Calculated properties

When the (100) surface of MgPb [Pmma] (16.0 Å film) is calculated with DFT-PBEsol, the surface energy is 0.45 J/m2.